{"compound": "Sn–O bond-breaking reaction of HCl with the Sn(OH)₃-OSn(OH)₂CH₃ cluster (Sn-oxo photoresist model) in water", "system": "3 additional explicit water molecules, 1 M preassociated etchant, incoming ligand binds to the metal first", "method": "ωB97M-V/C-PCM//B3LYP-D4", "remark": "this method missed its lab check; the change with temperature is unreliable; the metal has fewer neighbors than in many solids, so may react far more easily than its film; the metal may hold too few waters; ωB97M-V's barriers on metals are below measured ones; forms with a further bridge, which can be much lower, were left out", "log10 of the per-bond transition state theory rate in s⁻¹ at 80 °C with 1 M preformed etchant complex": 8.3}
{"compound": "aqueous oxidation of the Si-Si bond of SiH(GeH3)2-SiH3 (a cluster model of SiGe) by HO2⁻", "system": "1 M etchant, +3 explicit H2O, multi-step oxidation", "method": "PBE0-D3(BJ)/SMD//B3LYP-D4", "remark": "this method missed its lab check; the change with temperature is unreliable", "log10 k (Eyring, per bond, k in s⁻¹, 80 °C, 1 M etchant)": 4.0}
{"compound": "the aqueous cleavage of the In-O bond of In(OH)2(H2O)-OSn(OH)3 (a cluster model of an oxide of In, Ga, Zn or Sn, such as IGZO or ITO) by OH⁻", "system": "3 further explicit waters, etchant at 1 mol/L, hydrolysis", "method": "PBE0-D3(BJ)/SMD//B3LYP-D4", "remark": "this method missed its lab check; the change with temperature is unreliable; the metal has fewer neighbors than in many solids, so may react far more easily than its film; the metal may hold too few waters; ωB97M-V's barriers on metals are below measured ones; forms with a further bridge, which can be much lower, were left out", "log10 k (Eyring, per bond, k in s⁻¹, 80 °C, 1 M etchant)": 7.6}
{"compound": "the aqueous cleavage of the Si-H bond of SiH(SiH3)2-H (a cluster model of silicon) by OH⁻", "system": "no further explicit waters, etchant at 1 mol/L, associative path", "method": "r2SCAN-D4/SMD//B3LYP-D4", "remark": "this method missed its lab check; the change with temperature is unreliable; with so few waters the separated reactants lie too high, so the etchant seems too reactive", "log10 k (Eyring, per bond, k in s⁻¹, 80 °C, 1 M etchant)": 7.1}
{"compound": "neutral aqueous hydrolysis of MoO₂(OH)–OMoO₂OH (a cluster mimicking MoO₃) at the Mo–O bond", "system": "hydrolysis in pure H₂O, 3 explicit waters in addition to the reactants", "method": "LC-ωPBE-D3(BJ)/SMD//B3LYP-D4", "remark": "this method missed its lab check; the change with temperature is unreliable; rough, as its top isn't a saddle; the metal has fewer neighbors than in many solids, so may react far more easily than its film; the metal may hold too few waters; ωB97M-V's barriers on metals are below measured ones; forms with a further bridge, which can be much lower, were left out", "log10 of the reaction rate per bond in 1/s from the Eyring equation for pure water at 80 °C": 8.0, "log10 of the reaction rate per bond in 1/s from the Eyring equation for pure water at 160 °C": 6.9}
{"compound": "aqueous Si-Si bond breaking by H2O with the aid of 1,2-diaminoethane for silicon modeled as a SiH₂(SiH₃)-SiH₃ cluster", "system": "3 additional explicit water molecules, 1 M etchant, associative mechanism", "method": "ωB97M-V/C-PCM//B3LYP-D4", "remark": "this method missed its lab check; the change with temperature is unreliable", "log10 k (Eyring, per bond, k in s⁻¹, 80 °C, 1 M etchant)": 0.5}
{"compound": "water-induced silicon–oxygen bond rupture in a cluster model of P2O5–SiO2 glass, Si(OH)₃-OPO(OH)₂, in aqueous media", "system": "associative mechanism, in pure water, 3 extra water molecules treated explicitly", "method": "PBE0-D3(BJ)/SMD//B3LYP-D4", "remark": "this method missed its lab check; the change with temperature is unreliable", "log10 of the reaction rate per bond in 1/s from the Eyring equation for pure water at 80 °C": 5.4, "log10 of the reaction rate per bond in 1/s from the Eyring equation for pure water at 160 °C": 6.7}
{"compound": "H₃O⁺-assisted cleavage of the Si–N bond by HF in water for the Si(CH₃)₂(NH₂)-NHSiH₃ cluster model of SiCN", "system": "3 more waters included explicitly, 1 mol dm⁻³ etchant with its components already associated, proceeds associatively", "method": "ωB97M-V/C-PCM//B3LYP-D4", "remark": "this method missed its lab check; the change with temperature is unreliable; ωB97M-V's Si-N barriers are far below those from measured etch rates", "log10 of the per-bond transition state theory rate in s⁻¹ at 80 °C with 1 M preformed etchant complex": 7.9}